Q: What does DFT (r2SCAN) give for a Ga atom (with a share of the trapped electrons; neighbours O at 1.89, 1.94 and 1.95 Å; nearest metal Ga at 2.60 Å; 2.54 Å from the defect) at interstitial H (charge -1; as a hydroxyl; nearest metals Ga at 2.4 Å, Ga at 2.4 Å, Ga at 2.5 Å, In at 2.6 Å and Ga at 2.8 Å) in amorphous indium gallium zinc oxide with an atomic ratio of In:Ga:Zn = 1:4:1 (remark: such values missed their lab check; a learned potential made the glass; metals trap two of the electrons, and in HSE06 such forms are almost never as stable as charge +1; includes a lasting rearrangement of the glass)?
A: The quadrupole coupling C_Q of ⁷¹Ga is 34.3 MHz and the field-gradient asymmetry η is 0.42.

Task: estimate the HSE06 on r2SCAN geometries result for a Ga atom (bonded to 4 O; 2.79 Å from the defect) at interstitial H (charge -1; as a hydroxyl; nearest metals Ga at 2.5 Å, Ga at 2.8 Å, Ga at 2.8 Å, Ga at 2.8 Å and Zn at 3.2 Å) in a-Ga-Zn-O (cation ratio Ga:Zn = 5:1) (remark: such values missed their lab check; a learned potential made the glass; metals trap two of the electrons).
Answer: quadrupole coupling C_Q of ⁷¹Ga 13.1 MHz

Task: estimate the DFT (r2SCAN) result for a Ga atom (bonded to 5 O; 2.84 Å from the defect) at an O vacancy holding one H (charge +1; as H on metal; the missing O was bonded to 1 In and 2 Ga; nearest metals Ga at 1.9 Å, In at 2.3 Å, Ga at 2.5 Å, Ga at 2.8 Å and Ga at 3.5 Å) in a-In-Ga-O (cation ratio In:Ga = 1:2) (remark: such values missed their lab check; a learned potential made the glass).
Answer: quadrupole coupling C_Q of ⁷¹Ga 9.8 MHz and field-gradient asymmetry η 0.15

Q: What does DFT (r2SCAN) give for a Ga atom (bonded to 4 O; 3.14 Å from the defect) at interstitial H (charge +1; as a hydroxyl; nearest metals Ga at 2.3 Å, Ga at 2.6 Å, Ga at 2.7 Å, Ga at 3.1 Å and Ga at 3.3 Å) in a-Ga-Zn-O (cation ratio Ga:Zn = 2:1) (remark: such values missed their lab check; a learned potential made the glass; includes a lasting rearrangement of the glass)?
A: The quadrupole coupling C_Q of ⁷¹Ga is 16.8 MHz and the field-gradient asymmetry η is 0.82.

Task: estimate the HSE06 on r2SCAN geometries result for a Ga atom (bonded to 4 O; 2.57 Å from the defect) at interstitial H (charge -1; as a hydroxyl; nearest metals In at 2.6 Å, Ga at 2.6 Å, In at 2.6 Å, In at 2.6 Å and Ga at 2.9 Å) in amorphous In-Ga-Zn oxide (In:Ga:Zn = 3:2:1) (remark: such values missed their lab check; a learned potential made the glass; it may ionize in a larger cell; metals trap two of the electrons, and in HSE06 such forms are almost never as stable as charge +1).
Answer: quadrupole coupling C_Q of ⁷¹Ga 6.2 MHz

Task: estimate the HSE06 on r2SCAN geometries result for a Ga atom (bonded to 4 O; 3.51 Å from the defect) at interstitial H (charge -1; as a hydroxyl; nearest metals Ga at 2.5 Å, Zn at 2.6 Å, Ga at 2.7 Å, Zn at 2.7 Å and Zn at 2.7 Å) in a-Ga-Zn-O (cation ratio Ga:Zn = 1:2) (remark: such values missed their lab check; a learned potential made the glass; metals trap two of the electrons, and in HSE06 such forms are almost never as stable as charge +1).
Answer: quadrupole coupling C_Q of ⁷¹Ga 11.1 MHz

Task: estimate the DFT (r2SCAN) result for a Ga atom (bonded to 6 O; 3.72 Å from the defect) at an O vacancy with one H 3.3 Å away (charge -1; as H on metal; the missing O was bonded to 1 In and 2 Ga; the metals nearest to the vacant site are In at 1.5 Å, Ga at 1.7 Å, Ga at 2.7 Å, Ga at 3.5 Å and In at 3.7 Å) in a-In-Ga-O (cation ratio In:Ga = 1:1) (remark: such values missed their lab check; a learned potential made the glass; metals trap two of the electrons, and in HSE06 such forms are almost never as stable as charge +1).
Answer: quadrupole coupling C_Q of ⁷¹Ga -17.4 MHz and field-gradient asymmetry η 0.58

Q: What does LAK on r2SCAN geometries give for a Ga atom (bonded to 5 O; 2.34 Å from the defect) at interstitial H (charge +1; as a hydroxyl; nearest metals Ga at 2.3 Å, Zn at 2.4 Å, Zn at 2.5 Å, Zn at 2.5 Å and Ga at 2.9 Å) in amorphous InGaZnO4 of low density (5.53 g/cm³) (remark: such values missed their lab check; a learned potential made the glass)?
A: The quadrupole coupling C_Q of ⁷¹Ga is 14.8 MHz.